DFT results

surface step SiH3N(C(CH3)(NCH3))(CH3)* → Me-amd* + SiH3* on the Ni/Si-terminated NiSi(010) surface (axes b < a < c), Me-amd: N,N'-dimethylacetamidinate by optB88-vdW//rev-vdW-DF2 (remark: not checked against measurements; a pose with a barely broken bond is lower) → reaction energy with each species adsorbed separately -0.92 eV
Ti (space group P63/mmc, No. 194), Be substituting for Ti at the unstable stacking fault for 1/3[-12-10] slip on (10-10) by r2SCAN (remark: this method probably overstates the magnetism) → nearest-neighbor distance of Be on the site nearest the fault plane 2.655 Å, nearest-neighbor distance of Be far from the fault 2.776 Å
protonolysis reaction Ga(CH3)(NH2)2(g) + NH3(g) → Ga(NH2)3(g) + CH4(g) by ωB97X-D3(BJ) → length of the new gallium–nitrogen bond in the first reaction product 1.82 Å, MBO(Ga–N) for the new bond in the first product 1.15, partial atomic charge (Hirshfeld) on Ga in product 1 0.57 e, distance between the newly bonded H and C atoms in the second product 1.10 Å, Mayer bond order between the newly bonded H and C atoms in the second product 1.00
OH-terminated α-cristobalite SiO2(101) with 4.9 single Si-OH groups per nm², band of the Si-O stretch of OH bonded to Si (mixed with the bend of OH bonded to Si; motion of the slab's own bonds; 5 modes per cell) at the reacting site before the step O-H* + HfCp(NMe2)3 → O-Hf(NMe2)3* + CpH, in-plane cell area of 1.6 nm² by PBEsol (remark: such values missed their lab check in r2SCAN+rVV10) → intensity-weighted mean harmonic frequency 905 cm^-1